orthorhombic CoF<sub>3</sub> [C222] by r2SCAN+U shifted to the HSE06 gap → photon energy hν at the 1 per micron onset of direct absorption 4.04 eV, calculated absorption edge offset above E<sub>g</sub> 0.15 eV, photon energy hν at the 10 per micron onset of direct absorption 4.61 eV, coefficient of direct absorption for 589 nm light 0.00 per μm, ideal PCE at 0.5 μm absorber thickness (direct transitions only) 0.0 %
RbTlUCl6 [P-31c] by r2SCAN+U shifted to the HSE06 gap → photon energy hν at the 1 per micron onset of direct absorption 4.42 eV, calculated absorption edge offset above E<sub>g</sub> 1.20 eV, photon energy hν at the 10 per micron onset of direct absorption 4.98 eV, coefficient of direct absorption for 589 nm light 0.00 per μm, ideal PCE at 0.5 μm absorber thickness (direct transitions only) 0.2 %
tetragonal Nb<sub>3</sub>Ra<sub>2</sub>FrO<sub>10</sub> [P4/mmm] by r2SCAN shifted to the HSE06 gap → photon energy hν at the 1 per micron onset of direct absorption 3.75 eV, calculated absorption edge offset above E<sub>g</sub> 0.88 eV, photon energy hν at the 10 per micron onset of direct absorption 4.15 eV, coefficient of direct absorption for 589 nm light 0.00 per μm, ideal PCE at 0.5 μm absorber thickness (direct transitions only) 0.6 %
rhombohedral MnAl<sub>2</sub>Sb<sub>2</sub>P<sub>6</sub>O<sub>24</sub> [R-3] by r2SCAN+U shifted to the HSE06 gap → photon energy hν at the 1 per micron onset of direct absorption 5.74 eV, calculated absorption edge offset above E<sub>g</sub> 0.44 eV, photon energy hν at the 10 per micron onset of direct absorption 6.09 eV, coefficient of direct absorption for 589 nm light 0.00 per μm, ideal PCE at 0.5 μm absorber thickness (direct transitions only) 0.0 %
orthorhombic BrCl [Cmcm] by r2SCAN+rVV10 shifted to the HSE06 gap → photon energy hν at the 1 per micron onset of direct absorption 3.29 eV, calculated absorption edge offset above E<sub>g</sub> 0.34 eV, photon energy hν at the 10 per micron onset of direct absorption 3.77 eV, coefficient of direct absorption for 589 nm light 0.00 per μm, ideal PCE at 0.5 μm absorber thickness (direct transitions only) 2.2 %
monoclinic PON<sub>9</sub> [P2<sub>1</sub>/c] by r2SCAN+rVV10 shifted to the HSE06 gap → photon energy hν at the 1 per micron onset of direct absorption 5.48 eV, calculated absorption edge offset above E<sub>g</sub> 0.06 eV, photon energy hν at the 10 per micron onset of direct absorption 5.74 eV, coefficient of direct absorption for 589 nm light 0.00 per μm, ideal PCE at 0.5 μm absorber thickness (direct transitions only) 0.0 %
HgScNpO6 [P312] by r2SCAN shifted to the HSE06 gap → photon energy hν at the 1 per micron onset of direct absorption 2.83 eV, calculated absorption edge offset above E<sub>g</sub> 0.22 eV, photon energy hν at the 10 per micron onset of direct absorption 3.73 eV, coefficient of direct absorption for 589 nm light 0.00 per μm, ideal PCE at 0.5 μm absorber thickness (direct transitions only) 5.8 %
triclinic LiCoPO<sub>4</sub>F [P-1] by r2SCAN+U shifted to the HSE06 gap → photon energy hν at the 1 per micron onset of direct absorption 2.93 eV, calculated absorption edge offset above E<sub>g</sub> 0.05 eV, photon energy hν at the 10 per micron onset of direct absorption 3.06 eV, coefficient of direct absorption for 589 nm light 0.00 per μm, ideal PCE at 0.5 μm absorber thickness (direct transitions only) 5.4 %
rhombohedral SnZnLi<sub>2</sub>F<sub>6</sub> [R3] by r2SCAN shifted to the HSE06 gap → photon energy hν at the 1 per micron onset of direct absorption 5.01 eV, calculated absorption edge offset above E<sub>g</sub> 0.45 eV, photon energy hν at the 10 per micron onset of direct absorption 5.18 eV, coefficient of direct absorption for 589 nm light 0.00 per μm, ideal PCE at 0.5 μm absorber thickness (direct transitions only) 0.0 %
triclinic C<sub>9</sub>H<sub>14</sub>N<sub>3</sub>O<sub>10</sub>S<sub>3</sub>Sm [P-1] by r2SCAN+rVV10 shifted to the HSE06 gap (remark: 4f levels left out) → photon energy hν at the 1 per micron onset of direct absorption 4.50 eV, calculated absorption edge offset above E<sub>g</sub> 0.03 eV, photon energy hν at the 10 per micron onset of direct absorption 4.50 eV, coefficient of direct absorption for 589 nm light 0.00 per μm, ideal PCE at 0.5 μm absorber thickness (direct transitions only) 0.0 %
triclinic C<sub>22</sub>H<sub>30</sub>MnN<sub>12</sub>O<sub>8</sub> [P-1] by r2SCAN+rVV10 shifted to the HSE06 gap → photon energy hν at the 1 per micron onset of direct absorption 3.97 eV, calculated absorption edge offset above E<sub>g</sub> 0.41 eV, photon energy hν at the 10 per micron onset of direct absorption 5.36 eV, coefficient of direct absorption for 589 nm light 0.00 per μm, ideal PCE at 0.5 μm absorber thickness (direct transitions only) 0.2 %
monoclinic BeEuRbF<sub>6</sub> [P2<sub>1</sub>/m] by r2SCAN shifted to the HSE06 gap → photon energy hν at the 1 per micron onset of direct absorption 6.21 eV, calculated absorption edge offset above E<sub>g</sub> 0.81 eV, photon energy hν at the 10 per micron onset of direct absorption 6.85 eV, coefficient of direct absorption for 589 nm light 0.00 per μm, ideal PCE at 0.5 μm absorber thickness (direct transitions only) 0.0 %
rhombohedral CmSb<sub>5</sub>O<sub>12</sub> [R-3m] by r2SCAN shifted to the HSE06 gap → photon energy hν at the 1 per micron onset of direct absorption 4.88 eV, calculated absorption edge offset above E<sub>g</sub> 0.23 eV, photon energy hν at the 10 per micron onset of direct absorption 5.05 eV, coefficient of direct absorption for 589 nm light 0.00 per μm, ideal PCE at 0.5 μm absorber thickness (direct transitions only) 0.0 %
orthorhombic NaN<sub>3</sub>H<sub>8</sub> [C222<sub>1</sub>] by r2SCAN+rVV10 shifted to the HSE06 gap → photon energy hν at the 1 per micron onset of direct absorption 4.13 eV, calculated absorption edge offset above E<sub>g</sub> 0.08 eV, photon energy hν at the 10 per micron onset of direct absorption 6.68 eV, coefficient of direct absorption for 589 nm light 0.00 per μm, ideal PCE at 0.5 μm absorber thickness (direct transitions only) 0.0 %
C12H6Br4 [C2/c] by r2SCAN+rVV10 shifted to the HSE06 gap → photon energy hν at the 1 per micron onset of direct absorption 4.05 eV, calculated absorption edge offset above E<sub>g</sub> 0.07 eV, photon energy hν at the 10 per micron onset of direct absorption 4.20 eV, coefficient of direct absorption for 589 nm light 0.00 per μm, ideal PCE at 0.5 μm absorber thickness (direct transitions only) 0.0 %
Ba2GeS4 [P21/m] by r2SCAN+rVV10 shifted to the HSE06 gap → photon energy hν at the 1 per micron onset of direct absorption 3.52 eV, calculated absorption edge offset above E<sub>g</sub> 0.03 eV, photon energy hν at the 10 per micron onset of direct absorption 4.29 eV, coefficient of direct absorption for 589 nm light 0.00 per μm, ideal PCE at 0.5 μm absorber thickness (direct transitions only) 1.1 %
α-Al<sub>2</sub>SrO<sub>4</sub> by r2SCAN shifted to the HSE06 gap → photon energy hν at the 1 per micron onset of direct absorption 6.60 eV, calculated absorption edge offset above E<sub>g</sub> 0.65 eV, photon energy hν at the 10 per micron onset of direct absorption 7.25 eV, coefficient of direct absorption for 589 nm light 0.00 per μm, ideal PCE at 0.5 μm absorber thickness (direct transitions only) 0.0 %
monoclinic CoCuPbF<sub>6</sub> [C2/c] by r2SCAN+U shifted to the HSE06 gap → photon energy hν at the 1 per micron onset of direct absorption 3.39 eV, calculated absorption edge offset above E<sub>g</sub> 0.00 eV, photon energy hν at the 10 per micron onset of direct absorption 6.78 eV, coefficient of direct absorption for 589 nm light 0.00 per μm, ideal PCE at 0.5 μm absorber thickness (direct transitions only) 1.3 %
monoclinic VMn<sub>2</sub>Br<sub>6</sub> [C2/m] by r2SCAN+U+rVV10 shifted to the HSE06 gap → photon energy hν at the 1 per micron onset of direct absorption 3.89 eV, calculated absorption edge offset above E<sub>g</sub> 0.34 eV, photon energy hν at the 10 per micron onset of direct absorption 5.57 eV, coefficient of direct absorption for 589 nm light 0.00 per μm, ideal PCE at 0.5 μm absorber thickness (direct transitions only) 0.2 %
monoclinic CuSO<sub>3</sub> [C2/m] by r2SCAN+rVV10 shifted to the HSE06 gap → photon energy hν at the 1 per micron onset of direct absorption 2.81 eV, calculated absorption edge offset above E<sub>g</sub> 0.03 eV, photon energy hν at the 10 per micron onset of direct absorption 2.83 eV, coefficient of direct absorption for 589 nm light 0.00 per μm, ideal PCE at 0.5 μm absorber thickness (direct transitions only) 6.9 %
orthorhombic C<sub>3</sub>H<sub>4</sub>N<sub>2</sub>S [Pbca] by r2SCAN+rVV10 shifted to the HSE06 gap → photon energy hν at the 1 per micron onset of direct absorption 4.39 eV, calculated absorption edge offset above E<sub>g</sub> 0.12 eV, photon energy hν at the 10 per micron onset of direct absorption 4.51 eV, coefficient of direct absorption for 589 nm light 0.00 per μm, ideal PCE at 0.5 μm absorber thickness (direct transitions only) 0.0 %
rhombohedral InAgK<sub>2</sub>F<sub>6</sub> [R-3] by r2SCAN shifted to the HSE06 gap → photon energy hν at the 1 per micron onset of direct absorption 4.70 eV, calculated absorption edge offset above E<sub>g</sub> 0.74 eV, photon energy hν at the 10 per micron onset of direct absorption 7.15 eV, coefficient of direct absorption for 589 nm light 0.00 per μm, ideal PCE at 0.5 μm absorber thickness (direct transitions only) 0.0 %
monoclinic DyCe<sub>2</sub>Cs<sub>3</sub>S<sub>6</sub> [C2/m] by r2SCAN+rVV10 shifted to the HSE06 gap (remark: 4f levels left out) → photon energy hν at the 1 per micron onset of direct absorption 2.94 eV, calculated absorption edge offset above E<sub>g</sub> 0.15 eV, photon energy hν at the 10 per micron onset of direct absorption 5.23 eV, coefficient of direct absorption for 589 nm light 0.00 per μm, ideal PCE at 0.5 μm absorber thickness (direct transitions only) 4.7 %
monoclinic AuPaP<sub>2</sub>O<sub>8</sub> [C2/m] by r2SCAN shifted to the HSE06 gap → photon energy hν at the 1 per micron onset of direct absorption 3.13 eV, calculated absorption edge offset above E<sub>g</sub> 0.11 eV, photon energy hν at the 10 per micron onset of direct absorption 3.61 eV, coefficient of direct absorption for 589 nm light 0.00 per μm, ideal PCE at 0.5 μm absorber thickness (direct transitions only) 2.7 %
monoclinic C<sub>2</sub>H<sub>10</sub>AlB<sub>5</sub>N<sub>2</sub>O<sub>10</sub> [Pc] by r2SCAN+rVV10 shifted to the HSE06 gap → photon energy hν at the 1 per micron onset of direct absorption 7.82 eV, calculated absorption edge offset above E<sub>g</sub> 0.62 eV, photon energy hν at the 10 per micron onset of direct absorption 8.98 eV, coefficient of direct absorption for 589 nm light 0.00 per μm, ideal PCE at 0.5 μm absorber thickness (direct transitions only) 0.0 %
triclinic FeLiBO<sub>3</sub> [P1] by r2SCAN+U shifted to the HSE06 gap → photon energy hν at the 1 per micron onset of direct absorption 3.68 eV, calculated absorption edge offset above E<sub>g</sub> 0.34 eV, photon energy hν at the 10 per micron onset of direct absorption 5.67 eV, coefficient of direct absorption for 589 nm light 0.00 per μm, ideal PCE at 0.5 μm absorber thickness (direct transitions only) 0.8 %
monoclinic Fr<sub>2</sub>NH<sub>5</sub> [Cm] by r2SCAN shifted to the HSE06 gap → photon energy hν at the 1 per micron onset of direct absorption 3.60 eV, calculated absorption edge offset above E<sub>g</sub> 0.03 eV, photon energy hν at the 10 per micron onset of direct absorption 4.09 eV, coefficient of direct absorption for 589 nm light 0.00 per μm, ideal PCE at 0.5 μm absorber thickness (direct transitions only) 0.8 %
Ca3NiTiO6 [R-3c] by r2SCAN+U shifted to the HSE06 gap → photon energy hν at the 1 per micron onset of direct absorption 4.61 eV, calculated absorption edge offset above E<sub>g</sub> 0.04 eV, photon energy hν at the 10 per micron onset of direct absorption 4.72 eV, coefficient of direct absorption for 589 nm light 0.00 per μm, ideal PCE at 0.5 μm absorber thickness (direct transitions only) 0.0 %
chalcopyrite BeSiN2 [I-42d] by r2SCAN shifted to the HSE06 gap → photon energy hν at the 1 per micron onset of direct absorption 6.12 eV, calculated absorption edge offset above E<sub>g</sub> 1.25 eV, photon energy hν at the 10 per micron onset of direct absorption 7.34 eV, coefficient of direct absorption for 589 nm light 0.00 per μm, ideal PCE at 0.5 μm absorber thickness (direct transitions only) 0.0 %
tetragonal Rb<sub>3</sub>GeF<sub>7</sub> [P4/mbm] by r2SCAN shifted to the HSE06 gap → photon energy hν at the 1 per micron onset of direct absorption 7.29 eV, calculated absorption edge offset above E<sub>g</sub> 0.29 eV, photon energy hν at the 10 per micron onset of direct absorption 9.57 eV, coefficient of direct absorption for 589 nm light 0.00 per μm, ideal PCE at 0.5 μm absorber thickness (direct transitions only) 0.0 %
triclinic GaRbAs<sub>2</sub>O<sub>7</sub> [P-1] by r2SCAN shifted to the HSE06 gap → photon energy hν at the 1 per micron onset of direct absorption 5.53 eV, calculated absorption edge offset above E<sub>g</sub> 0.54 eV, photon energy hν at the 10 per micron onset of direct absorption 6.26 eV, coefficient of direct absorption for 589 nm light 0.00 per μm, ideal PCE at 0.5 μm absorber thickness (direct transitions only) 0.0 %
orthorhombic CrMnLaSr<sub>3</sub>O<sub>8</sub> [Amm2] by r2SCAN+U shifted to the HSE06 gap → photon energy hν at the 1 per micron onset of direct absorption 3.99 eV, calculated absorption edge offset above E<sub>g</sub> 1.29 eV, photon energy hν at the 10 per micron onset of direct absorption 4.21 eV, coefficient of direct absorption for 589 nm light 0.00 per μm, ideal PCE at 0.5 μm absorber thickness (direct transitions only) 0.0 %